Relaxed structures from a DFT study of Te on Si's site next to interstitial C in Si (Fd-3m)

They can include metastable forms and reference structures, such as a clean host or a free molecule. Learned potentials proposed many of the starting structures, and made any amorphous part.

A periodic cell (CSi255Te, charge +2), relaxed in r2SCAN:
257
Lattice="-10.8885 10.8885 10.8885 10.8885 -10.8885 10.8885 10.8885 10.8885 -10.8885" pbc="T T T"
Si 9.495 12.263 -6.797
Si 12.093 9.437 -6.664
Si 13.63 8.142 -5.444
Si 8.157 8.164 -5.44
Si 5.446 10.886 -5.442
Si 10.827 10.924 -5.39
Si 6.802 6.804 -4.078
Si 12.251 6.788 -4.083
Si 4.096 9.527 -4.071
Si 9.501 9.516 -4.056
Si 6.805 12.244 -4.08
Si 5.438 2.774 -2.759
Si 10.919 2.729 -2.731
Si 8.176 5.449 -2.727
Si 13.624 5.439 -2.726
Si 5.448 8.165 -2.712
Si 10.898 8.164 -2.725
Si 8.153 10.887 -2.706
Si 5.441 13.601 -2.726
Si 3.964 1.491 -1.469
Si 9.579 1.372 -1.352
Si 14.985 1.374 -1.369
Si 20.391 1.371 -1.372
Si 6.808 4.093 -1.371
Si 12.267 4.086 -1.357
Si 4.074 6.808 -1.361
Si 9.537 6.804 -1.363
Si 4.078 12.243 -1.366
Si 9.533 12.24 -1.361
Si 6.813 14.953 -1.367
Si 3.965 17.534 -1.411
Si 6.801 9.523 -1.349
Si 2.635 18.951 -0.093
Si 16.339 0.015 0
Si 8.186 2.731 -0.03
Si 13.632 2.73 0.002
Si 2.682 2.801 -0.018
Si 10.902 5.446 -0.004
Si 5.446 5.451 -0.011
Si 2.712 8.168 0
Si 8.174 8.164 -0.005
Si 5.436 10.886 -0.002
Si 2.716 13.6 -0.005
Si 8.173 13.596 -0.003
Si 5.447 16.311 -0.024
Si 6.838 1.298 1.262
Si 1.23 1.474 1.272
Si 9.54 4.082 1.349
Si 4.086 14.96 1.349
Si 9.662 -1.361 1.428
Si 20.389 -1.359 1.366
Si 12.279 1.368 1.363
Si 17.685 1.386 1.375
Si 4.08 4.099 1.354
Si 14.981 4.095 1.369
Si 1.347 6.813 1.365
Si 6.809 6.805 1.352
Si 12.258 6.805 1.365
Si -1.362 9.525 1.364
Si 4.079 9.524 1.356
Si 9.529 9.524 1.356
Si 1.359 12.242 1.361
Si 6.803 12.242 1.353
Si 1.336 17.675 1.378
Si 5.468 2.693 2.644
Te 2.759 -0.099 2.669
Si 8.191 -0.021 2.687
Si 13.629 -0.007 2.717
Si 19.037 0.009 2.726
Si 10.898 2.721 2.708
Si -0.046 2.764 2.75
Si 8.169 5.438 2.702
Si 13.619 5.448 2.732
Si -2.739 5.465 2.745
Si 2.721 5.457 2.721
Si -0.012 8.169 2.739
Si 5.447 8.165 2.71
Si 10.884 8.161 2.715
Si -2.719 10.883 2.728
Si 2.725 10.885 2.717
Si 8.162 10.883 2.71
Si -0.001 13.604 2.72
Si 5.446 13.604 2.714
Si 2.72 16.317 2.707
Si -0.049 19.03 2.718
Si 10.967 -2.747 2.776
Si 16.335 2.755 2.754
Si 6.816 -1.366 4.036
Si 6.814 4.059 4.05
Si 14.983 -4.077 4.077
Si 12.295 -1.359 4.112
Si 17.69 -1.364 4.085
Si 9.534 1.358 4.059
Si 14.981 1.353 4.075
Si -4.096 4.136 4.138
Si 1.356 4.106 4.083
Si 12.252 4.08 4.076
Si -1.381 6.818 4.112
Si 4.094 6.806 4.074
Si 9.52 6.798 4.07
Si -4.081 9.527 4.094
Si 1.373 9.522 4.078
Si 6.804 9.524 4.073
Si 12.235 9.525 4.079
Si -1.357 12.243 4.087
Si 4.087 12.245 4.075
Si 9.516 12.247 4.069
Si -4.086 14.954 4.095
Si 1.362 14.964 4.079
Si 6.807 14.958 4.079
Si -1.386 17.67 4.098
Si 4.167 1.467 4.178
Si 16.339 -5.433 5.432
Si 8.166 -2.726 5.422
Si 5.467 -0.028 5.443
Si 10.891 -0.004 5.432
Si 8.17 2.709 5.424
Si 13.61 2.703 5.42
Si 5.45 5.427 5.418
Si 10.875 5.434 5.428
Si 2.74 8.166 5.437
Si 8.159 8.158 5.43
Si 13.586 8.161 5.439
Si 0.029 10.896 5.434
Si 5.449 10.886 5.435
Si 10.863 10.886 5.427
Si 2.735 13.613 5.434
Si 8.163 13.603 5.442
Si 0.002 16.321 5.441
Si 13.638 -2.726 5.462
Si -2.736 2.744 5.464
Si 2.698 2.758 5.472
Si -5.445 5.52 5.532
Si -0.006 5.456 5.455
Si -2.742 8.182 5.491
Si -2.718 13.595 5.458
Si 9.511 -6.795 6.796
Si 6.799 -4.075 6.786
Si 12.248 -4.078 6.8
Si 4.079 -1.362 6.803
Si 9.526 -1.364 6.787
Si 1.358 1.366 6.823
Si 6.819 1.354 6.799
Si 12.247 1.358 6.798
Si -1.367 4.101 6.817
Si 4.102 4.09 6.811
Si 9.522 4.072 6.794
Si 14.973 4.051 6.779
Si 1.391 6.799 6.795
Si 6.807 6.792 6.79
Si 12.229 6.79 6.793
Si -1.307 9.518 6.79
Si 4.097 9.526 6.8
Si 9.513 9.522 6.791
Si -4.109 12.241 6.814
Si 6.804 12.247 6.8
Si 1.384 12.252 6.8
Si -1.357 14.964 6.81
Si 4.092 14.986 6.782
Si -4.114 6.933 6.967
Si 13.537 5.334 8.101
Si 10.866 8.157 8.149
Si -2.649 10.918 8.129
Si 10.86 -8.152 8.16
Si 8.156 -5.433 8.156
Si 13.604 -5.433 8.161
Si 5.443 -2.726 8.16
Si 10.883 -2.719 8.157
Si 2.724 -0.002 8.171
Si 8.163 -0.02 8.16
Si 13.606 -0.004 8.161
Si -0.004 2.733 8.177
Si 5.452 2.709 8.16
Si 10.861 2.693 8.159
Si 2.74 5.442 8.17
Si 8.163 5.433 8.156
Si -2.722 5.466 8.197
Si 0.05 8.163 8.161
Si 5.452 8.159 8.158
Si 2.745 10.893 8.16
Si 8.156 10.881 8.159
Si 5.45 13.623 8.151
Si -5.688 8.269 8.339
Si 6.801 -6.794 9.52
Si 12.197 -6.76 9.51
Si 4.085 -4.084 9.525
Si 9.509 -4.066 9.517
Si 1.366 -1.368 9.528
Si 6.8 -1.369 9.523
Si 12.243 -1.362 9.521
Si 4.103 1.344 9.526
Si 9.513 1.339 9.525
Si 1.411 4.046 9.526
Si 12.207 4.041 9.531
Si 6.81 4.072 9.523
Si -1.228 6.723 9.511
Si 4.1 6.8 9.526
Si 9.517 6.799 9.521
Si 1.399 9.525 9.523
Si 6.803 9.527 9.529
Si 12.226 9.529 9.495
Si -3.574 9.419 9.651
C -5.34 9.272 9.957
Si -5.604 11.037 10.731
Si 8.154 -8.155 10.89
Si 5.448 -5.438 10.89
Si 10.858 -5.414 10.892
Si 2.728 -2.726 10.89
Si 8.16 -2.717 10.891
Si 0.007 -0.008 10.887
Si 5.452 -0.013 10.892
Si 10.886 -0.006 10.888
Si 2.752 2.693 10.894
Si 8.163 2.708 10.886
Si 0.079 5.384 10.907
Si 5.452 5.432 10.885
Si 10.868 5.434 10.885
Si 2.746 8.16 10.888
Si 8.157 8.156 10.885
Si 0.051 10.888 10.886
Si 10.85 10.869 10.863
Si -2.441 8.008 11.031
Si -6.312 9.052 11.587
Si 1.379 1.34 12.247
Si -1.322 4.039 12.24
Si 9.52 4.07 12.25
Si -4.001 6.71 12.241
Si 4.098 9.53 12.241
Si 9.497 -6.777 12.25
Si 6.801 -4.074 12.254
Si 4.089 -1.369 12.253
Si 6.808 1.35 12.254
Si 4.099 4.071 12.25
Si 1.401 6.793 12.255
Si 6.805 6.793 12.252
Si -5.353 8.118 13.532
Si 5.445 -2.722 13.622
Si 2.727 -0.017 13.614
Si 0.023 2.694 13.609
Si 5.448 2.709 13.615
Si -2.668 5.375 13.617
Si 2.746 5.432 13.615
Si 8.156 5.422 13.613
Si 5.45 8.168 13.602
Si -6.799 6.821 14.903
Si 4.086 -4.075 14.991
Si 4.076 1.359 14.971
Si 1.362 4.083 14.962
Si -1.349 6.793 14.967
Si 5.435 -0.003 16.329
Si 2.714 2.725 16.325
Si 0.005 5.439 16.333
Si -5.442 5.465 16.298
Si 4.028 -1.324 17.672
Si 1.31 1.386 17.664
Si 4.07 4.111 17.663
Si 2.656 0.031 19.012

A periodic cell (CSi255Te, charge +2), relaxed in HSE06:
257
Lattice="-10.8781 10.8781 10.8781 10.8781 -10.8781 10.8781 10.8781 10.8781 -10.8781" pbc="T T T"
Si 12.222 9.518 -6.801
Si 9.506 12.237 -6.811
Si 6.801 14.945 -6.799
Si 8.151 8.152 -5.451
Si 10.852 10.877 -5.454
Si 13.571 8.155 -5.443
Si 5.444 10.878 -5.445
Si 8.155 13.592 -5.437
Si 4.098 4.086 -4.072
Si 6.8 6.786 -4.092
Si 12.216 6.786 -4.089
Si 4.093 9.518 -4.082
Si 9.503 9.515 -4.09
Si 6.797 12.237 -4.081
Si 13.523 5.33 -2.782
Si 2.737 5.438 -2.713
Si 8.155 5.429 -2.727
Si 5.447 8.153 -2.725
Si 10.854 8.151 -2.734
Si 2.743 10.885 -2.723
Si 8.149 10.872 -2.723
Si 5.445 13.612 -2.732
Si 2.733 16.315 -2.72
Si 1.41 4.044 -1.358
Si 12.195 4.039 -1.353
Si 6.804 4.07 -1.362
Si 17.684 4.064 -1.362
Si 14.836 6.642 -1.407
Si 4.096 6.795 -1.359
Si 9.507 6.794 -1.363
Si 1.399 9.518 -1.361
Si 6.796 9.52 -1.355
Si 12.214 9.523 -1.391
Si 9.493 12.25 -1.367
Si 4.093 12.253 -1.365
Si 1.378 14.962 -1.353
Si 13.51 8.059 -0.091
Si 10.876 -0.004 0.003
Si 16.309 0 0.001
Si 2.75 2.692 0.008
Si 8.155 2.708 0.001
Si 13.591 2.712 -0.002
Si 19.043 2.708 0.001
Si 0.08 5.381 0.022
Si 5.447 5.429 0
Si 10.859 5.432 -0.001
Si 16.319 5.423 -0.021
Si 2.745 8.154 0.002
Si 8.149 8.151 0
Si 0.052 10.879 0.001
Si 5.445 10.896 0.004
Si 10.84 10.86 -0.021
Si 2.741 13.608 0.005
Si 0.014 16.321 -0.001
Si 4.085 -1.366 1.367
Si 9.518 -1.36 1.366
Si 1.377 1.341 1.361
Si 6.801 1.351 1.367
Si 12.236 1.354 1.362
Si 17.674 1.355 1.355
Si -1.32 4.037 1.353
Si 4.095 4.069 1.364
Si 9.511 4.068 1.363
Si 14.961 4.071 1.351
Si 1.4 6.789 1.369
Si 6.799 6.789 1.366
Si 12.214 6.783 1.38
Si -1.22 9.521 1.434
Si 4.094 9.523 1.354
Si 9.49 9.523 1.368
Si 1.39 12.247 1.365
Si 6.79 12.266 1.378
Si -1.348 14.958 1.351
Si 4.089 14.971 1.371
Si 1.368 17.679 1.368
Si -1.358 20.395 1.358
Si 5.44 -2.717 2.734
Si 10.866 -2.715 2.74
Si 2.724 -0.015 2.726
Si 8.162 -0.003 2.729
Si 13.601 -0.002 2.718
Si 19.032 -0.003 2.71
Si 0.023 2.694 2.721
Si 5.443 2.709 2.727
Si 10.878 2.716 2.72
Si 16.319 2.715 2.715
Si -2.665 5.372 2.73
Si 2.744 5.429 2.727
Si 8.149 5.419 2.725
Si 13.596 5.425 2.707
Si 10.83 8.137 2.718
Si 5.445 8.162 2.715
Si 2.738 10.873 2.718
Si 8.14 10.89 2.727
Si 0.01 13.599 2.709
Si 2.728 16.323 2.733
Si -0.006 19.033 2.715
Si 0.082 8.135 2.78
Si 5.442 13.635 2.757
Si 4.082 -4.069 4.102
Si 9.498 -4.064 4.111
Si 6.801 -1.358 4.093
Si 12.251 -1.363 4.077
Si 17.676 -1.361 4.072
Si 4.071 1.36 4.081
Si 9.523 1.355 4.086
Si 14.961 1.358 4.075
Si 1.361 4.081 4.072
Si 6.797 4.063 4.094
Si 12.239 4.073 4.078
Si -1.347 6.789 4.079
Si 4.091 6.807 4.076
Si 9.494 6.778 4.097
Si 1.408 9.523 4.114
Si 6.795 9.518 4.085
Si -1.353 12.237 4.059
Si 4.088 12.233 4.075
Si 9.485 12.254 4.091
Si 1.362 14.957 4.076
Si -1.368 17.671 4.069
Si 12.085 9.434 4.221
Si 13.615 -2.718 5.435
Si 5.429 -0.001 5.438
Si 10.908 0.01 5.431
Si 2.711 2.725 5.434
Si 13.611 2.724 5.433
Si 0.005 5.435 5.443
Si 10.88 5.429 5.439
Si 5.446 5.453 5.43
Si -2.719 8.157 5.42
Si 8.149 8.159 5.446
Si -5.417 10.851 5.44
Si 0.003 10.877 5.43
Si 5.441 10.879 5.445
Si -2.717 13.586 5.422
Si 2.72 13.581 5.419
Si -0.014 16.309 5.426
Si 5.44 -5.357 5.534
Si 10.872 -5.425 5.453
Si 8.138 -2.701 5.489
Si 8.163 2.705 5.456
Si 2.748 8.156 5.462
Si 10.817 10.918 5.497
Si 9.511 -6.777 6.814
Si 12.268 -4.084 6.791
Si 9.573 -1.368 6.786
Si 4.019 -1.32 6.777
Si 1.306 1.388 6.771
Si 6.772 1.353 6.81
Si 12.262 1.364 6.797
Si -1.377 4.092 6.793
Si 4.066 4.11 6.771
Si 9.523 4.073 6.807
Si 14.967 4.096 6.779
Si -4.086 6.81 6.783
Si 1.358 6.806 6.798
Si 6.796 6.8 6.807
Si 12.24 6.784 6.802
Si -1.361 9.518 6.784
Si 4.093 9.521 6.816
Si 9.492 9.509 6.829
Si -4.067 12.232 6.795
Si 1.357 12.238 6.796
Si 6.798 12.235 6.806
Si -1.366 14.948 6.791
Si 4.081 14.928 6.776
Si 6.767 -3.943 6.969
Si 2.651 0.034 8.117
Si 8.234 0.033 8.121
Si 5.433 2.774 8.124
Si 10.873 -8.145 8.173
Si 8.157 -5.414 8.193
Si 10.929 -2.721 8.157
Si -0.029 2.736 8.156
Si 10.909 2.729 8.154
Si 8.168 5.445 8.157
Si -2.73 5.453 8.151
Si 2.713 5.451 8.157
Si -5.441 8.157 8.155
Si -0.005 8.163 8.153
Si 5.443 8.159 8.173
Si 10.888 8.158 8.158
Si -8.157 10.878 8.166
Si -2.723 10.86 8.155
Si 2.715 10.877 8.157
Si 8.145 10.878 8.177
Si -5.431 13.586 8.155
Si -0.028 13.571 8.155
Si 5.436 13.591 8.158
Si 5.187 -2.615 8.333
Si 3.959 1.49 9.41
Si 9.653 -4.16 9.505
Si 9.57 1.373 9.53
Si -4.083 4.092 9.515
Si 1.308 4.125 9.505
Si 6.802 4.09 9.511
Si -6.797 6.801 9.52
Si -1.378 6.818 9.512
Si 4.07 6.804 9.522
Si 9.529 6.799 9.519
Si -9.513 9.514 9.522
Si -4.084 9.512 9.518
Si 1.354 9.52 9.516
Si 6.795 9.516 9.533
Si -6.779 12.222 9.52
Si -1.374 12.218 9.52
Si 4.074 12.234 9.517
Si 7.318 -1.46 9.659
C 5.558 -1.62 9.947
Si 5.276 0.146 10.723
Si -2.732 2.732 10.884
Si 8.179 2.73 10.851
Si 2.681 2.798 10.864
Si -5.435 5.448 10.883
Si 5.441 5.447 10.871
Si -0.03 5.471 10.885
Si -8.153 8.157 10.883
Si -2.726 8.166 10.884
Si 2.709 8.162 10.881
Si 8.166 8.158 10.876
Si -10.872 10.873 10.879
Si -5.431 10.867 10.885
Si 8.448 -2.881 11.033
Si 4.579 -1.84 11.572
Si 6.834 1.293 12.137
Si 6.881 -4.172 12.234
Si 1.233 1.469 12.156
Si -1.389 4.108 12.242
Si 4.077 4.096 12.234
Si -4.083 6.809 12.246
Si 1.346 6.808 12.245
Si 6.802 6.8 12.231
Si 4.076 9.517 12.236
Si 5.53 -2.765 13.523
Te 2.755 -0.1 13.548
Si 5.463 2.688 13.519
Si 8.185 -0.02 13.566
Si -0.045 2.762 13.629
Si 8.16 5.433 13.58
Si -2.736 5.461 13.624
Si 2.719 5.453 13.599
Si 5.442 8.159 13.588
Si 4.086 -4.062 14.891
Si 6.81 -1.362 14.913
Si 6.806 4.054 14.925
Si -4.093 4.137 15.018
Si 1.355 4.104 14.96
Si 4.09 6.801 14.951
Si 4.159 1.462 15.051
Si 5.441 -5.416 16.286
Si 2.739 -2.741 16.32
Si -2.733 2.744 16.341
Si 2.694 2.756 16.346
Si 5.445 5.422 16.293
Si 4.074 -1.359 17.679
Si 1.356 1.367 17.698
Si -1.355 1.353 20.4

A periodic cell (CSi255Te, charge +2), relaxed in DD-r2SCAN (8.5% exact exchange):
257
Lattice="-10.8755 10.8755 10.8755 10.8755 -10.8755 10.8755 10.8755 10.8755 -10.8755" pbc="T T T"
Si 12.215 9.517 -6.8
Si 9.5 12.235 -6.81
Si 8.145 8.151 -5.45
Si 10.846 10.876 -5.453
Si 13.565 8.154 -5.441
Si 8.149 13.59 -5.437
Si 4.093 4.088 -4.07
Si 6.795 6.787 -4.091
Si 12.209 6.785 -4.089
Si 4.087 9.517 -4.082
Si 9.496 9.514 -4.09
Si 6.791 12.235 -4.081
Si 13.516 5.33 -2.782
Si 2.732 5.438 -2.713
Si 8.148 5.429 -2.727
Si 5.441 8.152 -2.725
Si 10.848 8.15 -2.734
Si 2.738 10.883 -2.723
Si 8.142 10.871 -2.723
Si 5.439 13.61 -2.732
Si 2.728 16.312 -2.72
Si 1.405 4.044 -1.359
Si 12.188 4.04 -1.354
Si 6.797 4.07 -1.362
Si 17.676 4.062 -1.363
Si 14.83 6.641 -1.408
Si 4.091 6.795 -1.358
Si 9.501 6.794 -1.363
Si 1.394 9.517 -1.361
Si 6.79 9.518 -1.355
Si 12.207 9.521 -1.39
Si 9.486 12.248 -1.368
Si 4.087 12.251 -1.365
Si 1.373 14.959 -1.353
Si 1.36 20.388 -1.356
Si 13.504 8.057 -0.091
Si 10.868 -0.003 0.002
Si 16.301 0 0
Si 2.745 2.693 0.007
Si 8.149 2.708 0
Si 13.584 2.711 -0.003
Si 19.035 2.708 0
Si 0.075 5.381 0.021
Si 5.441 5.429 -0.001
Si 10.851 5.431 -0.001
Si 16.312 5.42 -0.022
Si 8.143 8.15 -0.001
Si 2.739 8.153 0.002
Si 0.047 10.878 0
Si 5.439 10.894 0.003
Si 10.833 10.859 -0.023
Si 2.736 13.605 0.004
Si 8.139 13.608 0.004
Si 0.009 16.318 -0.002
Si 0.002 21.747 0.001
Si 14.953 4.071 1.35
Si 4.08 -1.364 1.366
Si 9.51 -1.358 1.365
Si 1.372 1.342 1.36
Si 6.795 1.352 1.366
Si 12.229 1.355 1.361
Si 17.666 1.356 1.354
Si -1.325 4.037 1.352
Si 4.089 4.069 1.363
Si 9.504 4.068 1.362
Si 1.395 6.788 1.368
Si 6.793 6.788 1.364
Si 12.206 6.783 1.379
Si -1.228 9.519 1.43
Si 4.088 9.522 1.353
Si 9.484 9.521 1.366
Si 1.385 12.245 1.363
Si 6.784 12.264 1.377
Si 4.083 14.969 1.37
Si 1.363 17.676 1.366
Si 5.434 -2.715 2.733
Si 10.859 -2.713 2.738
Si 2.719 -0.013 2.725
Si 8.155 -0.002 2.728
Si 13.593 -0.001 2.716
Si 19.023 -0.002 2.709
Si 0.018 2.694 2.72
Si 5.438 2.709 2.725
Si 10.871 2.716 2.719
Si 16.311 2.715 2.713
Si -2.669 5.372 2.728
Si 2.738 5.429 2.725
Si 8.142 5.419 2.724
Si 13.588 5.425 2.706
Si 10.822 8.135 2.717
Si 5.439 8.161 2.713
Si 2.733 10.872 2.717
Si 8.134 10.888 2.725
Si 0.005 13.597 2.707
Si 2.723 16.32 2.731
Si -0.009 19.029 2.714
Si 0.075 8.135 2.776
Si 5.436 13.631 2.754
Si 4.077 -4.067 4.1
Si 9.492 -4.062 4.109
Si 6.794 -1.356 4.091
Si 12.243 -1.362 4.075
Si 17.667 -1.36 4.07
Si 4.066 1.361 4.08
Si 9.516 1.356 4.084
Si 14.953 1.358 4.073
Si 1.356 4.081 4.071
Si 6.79 4.063 4.092
Si 12.232 4.074 4.076
Si 17.67 4.067 4.077
Si -1.352 6.788 4.077
Si 4.085 6.806 4.075
Si 9.487 6.777 4.095
Si 1.401 9.522 4.111
Si 6.788 9.516 4.083
Si -1.357 12.235 4.057
Si 4.083 12.231 4.073
Si 9.479 12.252 4.089
Si 1.357 14.954 4.074
Si -1.371 17.668 4.068
Si 12.075 9.43 4.222
Si 13.608 -2.716 5.433
Si 5.424 0 5.436
Si 10.901 0.011 5.429
Si 16.314 0.001 5.431
Si 2.706 2.725 5.432
Si 13.603 2.724 5.43
Si 0.001 5.435 5.441
Si 10.873 5.429 5.437
Si 5.44 5.452 5.428
Si 13.609 8.135 5.44
Si -2.723 8.156 5.417
Si 8.143 8.158 5.444
Si -5.419 10.85 5.438
Si -0.001 10.875 5.428
Si 5.435 10.877 5.442
Si -2.72 13.584 5.42
Si 2.714 13.579 5.417
Si -0.018 16.306 5.423
Si 5.433 -5.358 5.529
Si 10.865 -5.423 5.451
Si 8.133 -2.7 5.487
Si 8.156 2.706 5.454
Si 2.742 8.156 5.458
Si 10.809 10.915 5.495
Si 9.505 -6.776 6.811
Si 12.26 -4.082 6.789
Si 9.566 -1.366 6.784
Si 4.017 -1.319 6.776
Si 1.303 1.388 6.769
Si 6.766 1.354 6.809
Si 12.254 1.365 6.795
Si -1.381 4.091 6.791
Si 4.06 4.11 6.769
Si 9.516 4.073 6.805
Si 14.959 4.096 6.776
Si -4.089 6.809 6.78
Si 1.353 6.805 6.795
Si 6.79 6.799 6.805
Si 12.233 6.783 6.8
Si -1.366 9.516 6.781
Si 4.087 9.519 6.812
Si 9.485 9.508 6.827
Si -4.07 12.231 6.793
Si 1.352 12.236 6.793
Si 6.792 12.233 6.803
Si -1.37 14.946 6.788
Si 4.075 14.925 6.773
Si 6.762 -3.946 6.962
Si 2.648 0.034 8.115
Si 8.226 0.032 8.12
Si 5.427 2.773 8.122
Si -2.734 5.453 8.148
Si -0.01 8.162 8.15
Si 10.866 -8.143 8.17
Si 8.152 -5.413 8.189
Si 10.922 -2.72 8.154
Si -0.033 2.736 8.153
Si 10.902 2.729 8.151
Si 8.162 5.445 8.154
Si 2.708 5.452 8.154
Si -5.444 8.156 8.152
Si 5.437 8.158 8.169
Si 10.88 8.157 8.156
Si -8.159 10.876 8.163
Si -2.727 10.859 8.153
Si 2.71 10.875 8.154
Si 8.139 10.877 8.175
Si -5.435 13.584 8.153
Si -0.032 13.569 8.152
Si 5.43 13.588 8.155
Si 5.187 -2.614 8.33
Si 3.955 1.49 9.41
Si 9.646 -4.158 9.502
Si 9.563 1.373 9.527
Si -4.087 4.092 9.511
Si 1.303 4.126 9.502
Si 6.795 4.091 9.508
Si -6.8 6.8 9.516
Si -1.382 6.818 9.508
Si 4.065 6.803 9.519
Si 9.522 6.799 9.516
Si -4.088 9.511 9.514
Si 1.349 9.518 9.512
Si 6.788 9.515 9.53
Si -6.782 12.22 9.517
Si -1.378 12.216 9.517
Si 4.068 12.232 9.513
Si 9.517 12.228 9.518
Si 7.304 -1.463 9.646
C 5.545 -1.615 9.946
Si 5.274 0.149 10.72
Si 8.172 2.73 10.848
Si 2.675 2.799 10.86
Si -5.439 5.448 10.88
Si 5.435 5.447 10.867
Si -0.035 5.471 10.881
Si -8.155 8.156 10.879
Si -2.73 8.165 10.88
Si 2.704 8.161 10.878
Si 8.159 8.157 10.873
Si -5.434 10.865 10.881
Si 8.436 -2.876 11.022
Si 4.569 -1.831 11.572
Si 6.826 1.298 12.137
Si 1.225 1.474 12.15
Si 6.876 -4.171 12.228
Si -1.395 4.11 12.238
Si 4.07 4.097 12.23
Si 9.524 4.08 12.225
Si -4.087 6.809 12.242
Si 1.341 6.808 12.241
Si 6.796 6.799 12.228
Si 4.07 9.516 12.232
Si 9.513 9.516 12.232
Si 5.525 -2.764 13.517
Te 2.747 -0.094 13.548
Si 5.457 2.692 13.518
Si 8.178 -0.019 13.561
Si -0.051 2.764 13.625
Si 8.154 5.434 13.576
Si -2.74 5.461 13.619
Si 2.713 5.453 13.596
Si 5.436 8.159 13.584
Si 4.081 -4.059 14.886
Si 6.804 -1.361 14.908
Si 6.801 4.056 14.922
Si 4.085 6.801 14.947
Si -4.096 4.135 15.012
Si 1.35 4.104 14.955
Si 4.156 1.466 15.05
Si 5.435 -5.414 16.281
Si -2.737 2.743 16.335
Si 2.69 2.758 16.343
Si 5.439 5.423 16.289
Si 4.069 -1.357 17.673
Si 1.352 1.367 17.693
